Computed values

Calculations on monoclinic As3 Be2 P1 Sn2 [C2] with r2SCAN meta-GGA yield a field gradient Vzz (Be) of -0.118 ×10²¹ V/m², a field gradient's asymmetry (Be) of 0.34, a quadrupole coupling size (Be) of 0.151 MHz, a highest NQR line (Be) of 0.077 MHz, a field gradient Vzz (Sn) of 1.37 ×10²¹ V/m² and a field gradient's asymmetry (Sn) of 0.90. With r2SCAN meta-GGA, we obtain for rhombohedral In1 S2 Tl1 [R-3m] a field gradient Vzz (S) of -0.99 ×10²¹ V/m², a field gradient's asymmetry (S) of 0.00, a quadrupole coupling size (S) of 1.67 MHz and a highest NQR line (S) of 0.833 MHz. Calculations on Li2NiMn2O6 [Cmce] with r2SCAN+U yield a field gradient Vzz (Li) of 0.132 ×10²¹ V/m², a field gradient's asymmetry (Li) of 0.29, a quadrupole coupling size (Li) of 0.128 MHz, a highest NQR line (Li) of 0.065 MHz, a field gradient Vzz (Ni) of -3.49 ×10²¹ V/m² and a field gradient's asymmetry (Ni) of 0.18. With r2SCAN meta-GGA, we obtain for tetragonal Al5 Ni1 Rh4 [P4/mmm] a field gradient Vzz (Ni) of 1.30 ×10²¹ V/m², a field gradient's asymmetry (Ni) of 0.00, a quadrupole coupling size (Ni) of 5.10 MHz and a highest NQR line (Ni) of 2.55 MHz. Calculations on monoclinic Al1 Fr1 S2 [C2/c] with r2SCAN+rVV10 yield a field gradient Vzz (Fr) of 13.7 ×10²¹ V/m², a field gradient's asymmetry (Fr) of 0.06, a field gradient Vzz (Al) of -0.76 ×10²¹ V/m², a field gradient's asymmetry (Al) of 0.25, a quadrupole coupling size (Al) of 2.71 MHz and a highest NQR line (Al) of 0.802 MHz. Calculations on FrNiAlF6 [Imma] with r2SCAN+U yield a field gradient Vzz (Al) of 1.40 ×10²¹ V/m², a field gradient's asymmetry (Al) of 0.10, a quadrupole coupling size (Al) of 4.95 MHz and a highest NQR line (Al) of 1.48 MHz. With r2SCAN meta-GGA, we obtain for Ca2MnIr4P3 [P-4m2] a field gradient Vzz (Ca) of 1.17 ×10²¹ V/m², a field gradient's asymmetry (Ca) of 0.55, a quadrupole coupling size (Ca) of 1.15 MHz, a highest NQR line (Ca) of 0.239 MHz, a field gradient Vzz (Mn) of 1.33 ×10²¹ V/m² and a field gradient's asymmetry (Mn) of 0.00. With r2SCAN+rVV10, we obtain for monoclinic Rb1 S5 Tl1 [Cm] a field gradient Vzz (Rb) of 5.06 ×10²¹ V/m², a field gradient's asymmetry (Rb) of 0.63, a quadrupole coupling size (Rb) of 16.3 MHz, a highest NQR line (Rb) of 8.70 MHz, a field gradient Vzz (Tl) of 8.82 ×10²¹ V/m² and a field gradient's asymmetry (Tl) of 0.76. Calculations on CsBaVS4 [Pnma] with r2SCAN+rVV10 yield a field gradient Vzz (Cs) of 3.95 ×10²¹ V/m², a field gradient's asymmetry (Cs) of 0.07, a quadrupole coupling size (Cs) of 0.328 MHz, a highest NQR line (Cs) of 0.070 MHz, a field gradient Vzz (Ba) of -6.53 ×10²¹ V/m² and a field gradient's asymmetry (Ba) of 0.76. With r2SCAN meta-GGA, we obtain for Y3Mg3Ir2Pt [P-62m] a field gradient Vzz (Y) of 3.35 ×10²¹ V/m², a field gradient's asymmetry (Y) of 0.58, a field gradient Vzz (Mg) of -0.75 ×10²¹ V/m², a field gradient's asymmetry (Mg) of 0.29, a quadrupole coupling size (Mg) of 3.59 MHz and a highest NQR line (Mg) of 1.06 MHz. With r2SCAN+rVV10, we obtain for Tl3AsCl6 [P21/c] a field gradient Vzz (As) of -0.81 ×10²¹ V/m², a field gradient's asymmetry (As) of 0.28, a quadrupole coupling size (As) of 6.06 MHz and a highest NQR line (As) of 3.07 MHz. With r2SCAN meta-GGA, we obtain for monoclinic Cd2 Mg1 O6 Ru1 [P2₁/c] a field gradient Vzz (Ru) of 1.88 ×10²¹ V/m², a field gradient's asymmetry (Ru) of 0.20, a quadrupole coupling size (Ru) of 20.9 MHz and a highest NQR line (Ru) of 6.23 MHz. With r2SCAN meta-GGA, we obtain for monoclinic Ag2 Al1 Li2 [C2/m] a field gradient Vzz (Li) of -0.02 ×10²¹ V/m², a field gradient Vzz (Ag) of -1.06 ×10²¹ V/m², a field gradient's asymmetry (Ag) of 0.00, a field gradient Vzz (Al) of 0.90 ×10²¹ V/m², a field gradient's asymmetry (Al) of 0.03 and a quadrupole coupling size (Al) of 3.19 MHz. Calculations on trigonal Cl1 Sb1 Te1 [P3m1] with r2SCAN+rVV10 yield a field gradient Vzz (Sb) of -2.13 ×10²¹ V/m², a field gradient's asymmetry (Sb) of 0.00, a quadrupole coupling size (Sb) of 27.9 MHz, a highest NQR line (Sb) of 8.38 MHz, a field gradient Vzz (Te) of -6.10 ×10²¹ V/m² and a field gradient's asymmetry (Te) of 0.00. With r2SCAN+rVV10, we obtain for monoclinic Be2 Br1 Cl3 [Cm] a field gradient Vzz (Be) of 0.036 ×10²¹ V/m², a field gradient's asymmetry (Be) of 0.96, a quadrupole coupling size (Be) of 0.047 MHz, a highest NQR line (Be) of 0.027 MHz, a field gradient Vzz (Br) of -22.0 ×10²¹ V/m² and a field gradient's asymmetry (Br) of 0.24. Calculations on Zn2CoWO6 [R3] with r2SCAN+U yield a field gradient Vzz (Co) of 9.59 ×10²¹ V/m², a field gradient's asymmetry (Co) of 0.00, a quadrupole coupling size (Co) of 97.4 MHz, a highest NQR line (Co) of 20.9 MHz, a field gradient Vzz (W) of 0.086 ×10²¹ V/m² and a field gradient's asymmetry (W) of 0.00.